Simulation summary

Ti8FeCo2 (space group C2/m) by r2SCAN -> nearest neighbours (Ti–Co) 2.23 Å, nearest neighbours (Ti–Fe) 2.39 Å
full-Heusler AlIr₂Mn by r2SCAN -> nearest neighbours (Ir–Al) 2.61 Å, nearest neighbours (Ir–Mn) 2.61 Å
Na₂Se₄U (space group Cmmm) by r2SCAN+rVV10 -> nearest neighbours (U–Se) 2.61 Å, nearest neighbours (Na–Se) 2.94 Å
Ag₂AuZn (space group P4/mmm) by r2SCAN -> nearest neighbours (Ag–Ag) 2.80 Å, nearest neighbours (Au–Zn) 2.80 Å
Pu₃Rb₃Se₈Ta (space group R3̄m) by r2SCAN+rVV10 -> nearest neighbours (Ta–Se) 2.65 Å, nearest neighbours (Pu–Se) 2.90 Å, nearest neighbours (Rb–Se) 3.38 Å
Mn₆O₁₂Sr (space group C2/m) by r2SCAN+U -> nearest neighbours (Mn–O) 1.86 Å, nearest neighbours (Sr–O) 2.59 Å
BaGa₄Te₇ (space group Pmn2₁) by r2SCAN+rVV10 -> nearest neighbours (Ga–Te) 2.58 Å, nearest neighbours (Ba–Te) 3.70 Å
Y2PtGe6 (space group Cmce) by r2SCAN -> nearest neighbours (Ge–Ge) 2.45 Å, nearest neighbours (Pt–Ge) 2.46 Å, nearest neighbours (Y–Ge) 2.97 Å
Sr2RhPtGa4 (space group Amm2) by r2SCAN -> nearest neighbours (Rh–Ga) 2.55 Å, nearest neighbours (Pt–Ga) 2.59 Å, nearest neighbours (Sr–Rh) 3.02 Å, nearest neighbours (Sr–Pt) 3.06 Å
Ti3RhIrIn3 (space group P-6) by r2SCAN -> nearest neighbours (Ti–Ir) 2.66 Å, nearest neighbours (Ti–Rh) 2.68 Å, nearest neighbours (Rh–In) 2.85 Å
CdPdF4 (space group I4/mcm) by r2SCAN -> nearest neighbours (Pd–F) 1.99 Å, nearest neighbours (Cd–F) 2.34 Å
BeF₄LiRb (space group P6₃) by r2SCAN -> nearest neighbours (Be–F) 1.55 Å, nearest neighbours (Li–F) 1.84 Å, nearest neighbours (Rb–F) 2.91 Å
V2RhPd6 (space group C2/m) by r2SCAN -> nearest neighbours (Pd–Pd) 2.63 Å, nearest neighbours (V–Pd) 2.66 Å, nearest neighbours (V–Rh) 2.66 Å
Ba2LaGaSe5 (space group Cmc21) by r2SCAN+rVV10 -> nearest neighbours (Ga–Se) 2.35 Å, nearest neighbours (La–Se) 2.89 Å, nearest neighbours (Ba–Se) 3.23 Å
Ag₂Ba₅Rh (space group C2/c) by r2SCAN -> nearest neighbours (Ba–Rh) 3.03 Å, nearest neighbours (Ba–Ag) 3.34 Å
Au2InAsSe4 (space group P1) by r2SCAN+rVV10 -> nearest neighbours (Au–Se) 2.44 Å, nearest neighbours (As–Se) 2.45 Å, nearest neighbours (In–Se) 2.54 Å
ordered SrSe₀.₇₅S₀.₂₅ (space group P4/mmm) by r2SCAN+rVV10 -> nearest neighbours (Sr–S) 3.03 Å, nearest neighbours (Sr–Se) 3.07 Å
MnPd₂Sc (space group Fm3̄m) by r2SCAN -> nearest neighbours (Mn–Pd) 2.77 Å, nearest neighbours (Sc–Pd) 2.77 Å
Ba2SrIn2 (space group P4/mbm) by r2SCAN -> nearest neighbours (In–In) 2.94 Å, nearest neighbours (Sr–In) 3.64 Å, nearest neighbours (Ba–In) 3.75 Å
C₈H₁₄N₂O₉ (space group P2₁) by r2SCAN+rVV10 -> nearest neighbours (H–O) 0.98 Å, nearest neighbours (H–N) 1.02 Å, nearest neighbours (C–H) 1.09 Å, nearest neighbours (C–O) 1.22 Å
La₅Si₄ (space group P4₁2₁2) by r2SCAN -> nearest neighbours (Si–Si) 2.44 Å, nearest neighbours (La–Si) 3.05 Å
IrMnNbNi (space group Pmmm) by r2SCAN -> nearest neighbours (Mn–Ni) 2.67 Å, nearest neighbours (Nb–Ir) 2.67 Å
Br₂Cl₂Cs₂Sn (space group I4/mmm) by r2SCAN+rVV10 -> nearest neighbours (Sn–Cl) 2.75 Å, nearest neighbours (Sn–Br) 2.95 Å, nearest neighbours (Cs–Br) 3.56 Å
Al₉CaPt₂ (space group I4₁/amd) by r2SCAN -> nearest neighbours (Pt–Al) 2.60 Å, nearest neighbours (Ca–Al) 3.32 Å
Bi₂CdSe₄ (space group C2/m) by r2SCAN+rVV10 -> nearest neighbours (Cd–Se) 2.66 Å, nearest neighbours (Bi–Se) 2.75 Å
UNp2HfN4 (space group P2/m) by r2SCAN -> nearest neighbours (Hf–N) 2.25 Å, nearest neighbours (U–N) 2.35 Å, nearest neighbours (Np–N) 2.45 Å
Zr12CuAl3 (space group P4/mmm) by r2SCAN -> nearest neighbours (Zr–Cu) 3.05 Å, nearest neighbours (Zr–Zr) 3.05 Å, nearest neighbours (Zr–Al) 3.07 Å
AlIrZr₂ (space group P2₁/m) by r2SCAN -> nearest neighbours (Ir–Al) 2.72 Å, nearest neighbours (Zr–Ir) 2.73 Å
AcSbO4 (space group P21/c) by r2SCAN -> nearest neighbours (Sb–O) 1.93 Å, nearest neighbours (Ac–O) 2.48 Å
Al₂BaIr (space group R3m) by r2SCAN -> nearest neighbours (Ir–Al) 2.53 Å, nearest neighbours (Ba–Ir) 3.25 Å
BaBiLaO₄ (space group Imma) by r2SCAN -> nearest neighbours (Bi–O) 2.41 Å, nearest neighbours (La–O) 2.44 Å, nearest neighbours (Ba–O) 2.54 Å
AlB₄Mg (space group P6/mmm) by r2SCAN -> nearest neighbours (B–B) 1.75 Å, nearest neighbours (Al–B) 2.35 Å, nearest neighbours (Mg–B) 2.50 Å